Calculated properties

Formula, Space group, System, Functional, Remark, Magnetization M [μB per atom], measured
NdCoSb2, P4/nmm, -, HSE06 hybrid DFT, -, 1.34, -
(100)-oriented Cs2IrClBr5 surface, #107, 3.7 Å thick film, r2SCAN+D3(BJ)-ATM, -, 0.11, -
(10-10)-oriented UHg2 surface, #191, 13.2 Å thick film, DFT-LDA, -, 1.06, -
(010)-oriented CoCu3 surface, #12, 7.4 Å thick film, DFT (PBEsol), -, 0.37, -
NaMn3O6, #12, -, LDA+U, -, 1.00, -
Ti4CrAlN2, #187, -, DFT-LDA, -, 0.31, -
RuCo2Ni2Al5, #99, -, WC, -, 0.03, -
U2N2Te, I4/mmm, "(101) surface, 7.3 Å film", PBEsol+SOC, -, 0.67, -
(111)-oriented iron surface, #225, 11.8 Å thick film, r2SCAN meta-GGA, doubtful, 2.88, -
Co2Ag3Cu, P3m1, "(11-20) surface, 4.0 Å film", DFT (PBEsol), -, 0.61, -
(110)-oriented Co2PtNi2 surface, #139, 5.5 Å thick film, r2SCAN meta-GGA, -, 1.19, -
namansilite (NaMnSi2O6), -, "(110) surface plane, 12.6 Å thick film", r2SCAN+rVV10, -, 0.40, -
CaFe2SiP, -, "slab cut parallel to the (100) plane, approximately 8 Å thick", DFT (PBEsol), -, 0.31, -
Ce6Ge3Br4Cl2, #12, -, rev-vdW-DF2, -, 0.36, -
PtNi3, #166, -, DFT (PBEsol), -, 0.56, Ni0.75Pt0.25 (alloy): saturation moment per atom = 0.44 μB
(110)-oriented Heusler ZrCo2Al surface, -, 10.6 Å thick film, HSE06 hybrid DFT, -, 0.47, -
U3O8, Cmmm, -, DFT (PBEsol), -, 0.18, -
IrIn2O6, P42/mnm, "(001) surface, 14.7 Å film", DFT-LDA, -, 0.00, -
La3PuBr12, #174, -, r2SCAN meta-GGA, -, 0.31, -
RbNiInCl6, #149, -, PBEsol+SOC, -, 0.22, -
Ni2Pt2Ag5, #71, -, r2SCAN meta-GGA, -, 0.20, -
YMnPdSi2, -, "slab cut parallel to the (100) plane, approximately 8 Å thick", HSE06 hybrid DFT, -, 0.82, -
(11-20)-oriented Co3AgCu3 surface, #160, 3.8 Å thick film, DFT-LDA, -, 0.77, -
(0001)-oriented Fe6Ga surface, #166, 5.7 Å thick film, HISS, "doubtful: the cells may be in different spin or electronic states, so their differences needn't come from the stated change", 2.56, -
FeNi6, #148, -, DFT (PBEsol), -, 0.90, -
TiVO4, P212121, -, HSE12s, -, 0.17, -
FeIrCo4, #47, -, DFT-LDA, not the ground state, 1.10, -
Co3Ni, #166, -, OFR2, -, 1.43, -
(100)-oriented Ni4Zn surface, #87, 8.3 Å thick film, r2SCAN meta-GGA, -, 0.46, -
WCoPt2, #139, -, r2SCAN+rVV10, -, 0.35, -
Fe3CoNi, -, "slab cut parallel to the (11-20) plane, ~7 Å thick, outermost Fe replaced by Al", DFT (PBEsol), -, 1.24, -
Co2Pt2Ni5, #12, -, rMS-RPBEl, -, 0.90, -